HSE06 (partly with r2SCAN force constants) + T-matrix and Boltzmann transport gives interstitial Li in BN in F-43m (charge +1, no free-carrier scattering, 1e20 defects/cm³) (remark: the same calculation in r2SCAN missed its lab check on dopants that give free carriers; the defect's scattering is probably a little low) a lattice thermal conductivity at 300 K (free paths limited by boundaries to 20 nm) of 61.6 W/(m K), a lattice thermal conductivity at 300 K (free paths limited by boundaries to 100 nm) of 176 W/(m K) and a lattice thermal conductivity at 300 K (free paths limited by boundaries to 1000 nm) of 418 W/(m K). r2SCAN+rVV10 predicts that (0001)-oriented wurtzite AlN between short-circuited hafnium-terminated HfN(111) electrodes (8 cation planes thick, rock-salt HfN strained to fit the film, abrupt single-domain model, at the interface that the polarization points away from) (remark: not checked against measurements) has an areal density of contacts from the film's N to the electrode's Hf of 36.0 per nm², a shortest length of contacts from the film's N to the electrode's Hf of 2.47 Å, a mean length of contacts from the film's N to the electrode's Hf of 2.47 Å, an areal density of contacts from the film's Al to the electrode's Hf of 36.0 per nm², a shortest length of contacts from the film's Al to the electrode's Hf of 2.95 Å and a mean length of contacts from the film's Al to the electrode's Hf of 2.95 Å. r²SCAN gives a Ge_Si center in alpha-quartz SiO₂ in P3₂21, No. 154 (spin magnetic moments of 0 and 1 μB in charge states 0 and -1, respectively) (remark: the same atoms are lower as another defect; such values missed their lab check) a relaxation energy (charge 0, from the geometry of charge -1) of 2.68 eV. r²SCAN predicts that one excess H2O in molecular or dissociated (2 OH) form in a-InGaZnO (In/Ga/Zn = 1/2/1) (charge 0, as two hydroxyls, with O bonded to Ga at 1.88 Å, Ga at 1.90 Å, and O bonded to Ga at 1.98 Å, Ga at 2.00 Å) (remark: a learned potential made the glass) has a highest harmonic wavenumber of the defect's atoms, with the host held of 3717 cm-1 and a mean Bader charge of that O of -1.29 e.